* HfB (Cmcm), on the lattice of NbB: DFT-r2SCAN average nearest-neighbour interatomic distance 2.144 Å, mean distance between the hafnium site and the 7 closest atoms 2.439 Å
* ordered In0.2Al0.8P (No. 44), [100]–[001] shear strain: +4.5%: DFT-r2SCAN average nearest-neighbour interatomic distance 2.376 Å, shortest center-to-vertex distance in the Al coordination polyhedron 2.357 Å, largest Al–ligand distance in the first coordination shell 2.416 Å
* Al3GaP2As2 (Amm2), +1.6% uniaxial strain along [100], other dimensions held: DFT-r2SCAN average nearest-neighbour interatomic distance 2.409 Å, shortest center-to-vertex distance in the P coordination polyhedron 2.391 Å, largest P–ligand distance in the first coordination shell 2.411 Å
* BaLa3Pd (No. 107), keeping the BaSr3Pd lattice: DFT-r2SCAN average nearest-neighbour interatomic distance 3.047 Å, average distance from the La site to its first coordination shell 3.036 Å
* Sn3Ge2C (I-4m2), +2% uniaxial strain along [001], other dimensions held: DFT-r2SCAN average nearest-neighbour interatomic distance 2.478 Å, shortest center-to-vertex distance in the Sn coordination polyhedron 2.349 Å, largest Sn–ligand distance in the first coordination shell 2.615 Å
* ordered PbSi1.5Ge2.5 (No. 160), keeping the Sn2Si3Ge5 lattice: DFT-r2SCAN average nearest-neighbour interatomic distance 2.428 Å, mean distance between the lead site and the 4 closest atoms 2.620 Å
* CaCu2Al (No. 194), keeping the BaCu2Al lattice: DFT-r2SCAN average nearest-neighbour interatomic distance 2.655 Å, mean distance between the calcium site and the 14 closest atoms 3.610 Å
* Zn3Cu (I4/mmm), on the lattice of Au3Cu: DFT-r2SCAN average nearest-neighbour interatomic distance 2.830 Å, mean distance between the zinc site and the 12 closest atoms 2.837 Å